Task: estimate the r2SCAN+rVV10 result for a P atom (in ClP; bonded to Cl, and to O and 2 Ru of the surface) of reacted PCl3 (split into ClP (on O and Ru) and 2 × Cl (on Ru)) on Ru(0001) slab with an ordered (2×2) overlayer of O adatoms in threefold hcp positions (¼ monolayer) (coverage = 0.99/nm2) (remark: other products may be lower).
Answer: P-Cl bond distance 2.04 angstrom, adsorbate–surface P–O bond length 1.56 angstrom, shortest adsorbate–surface P–Ru distance 2.29 angstrom, distance from P to the farthest surface Ru atom bonded to it 2.30 angstrom and vertical offset Δz from the highest non-H atom of the pre-adsorption surface 0.6 angstrom

Q: What does r2SCAN+rVV10 give for a P atom (bonded to 3 Cl, and to Cu of the surface) of intact adsorbed PCl3 on adsorbate-free Cu (111) facet (coverage = 1.14/nm2) (remark: at best metastable, as a reacted form is lower)?
A: The P-Cl bond distance is 2.06 angstrom, the adsorbate–surface P–Cu bond length is 2.18 angstrom and the vertical offset Δz from the highest non-H atom of the pre-adsorption surface is 2.2 angstrom.

Task: estimate the r2SCAN+rVV10 result for a P atom (in Cl2P; bonded to 2 Cl, and to Si of the surface) of reacted PCl3 (split into Cl2P (on Si) and Cl (on Si)) on Si(100)-(2×1) with the dangling bond of every dimer atom saturated by one H (coverage = 0.85/nm2) (remark: other products may be lower).
Answer: P-Cl bond distance 2.08 angstrom, adsorbate–surface P–Si bond length 2.31 angstrom and vertical offset Δz from the highest non-H atom of the pre-adsorption surface 2.3 angstrom